Calculated properties

MACE-MPA-0 (machine-learned potential) gives Na$_2$BiSbO$_4$ (C2) a transverse speed of sound in a polycrystal of 1.984 km/s and an elastic Debye temperature of 259.8 K.
MACE-MPA-0 (machine-learned potential) gives ordered AuAl$_{0.5}$Ga$_{1.5}$ (Pn$\bar{3}$m) a transverse speed of sound in a polycrystal of 1.494 km/s and an elastic Debye temperature of 186.7 K.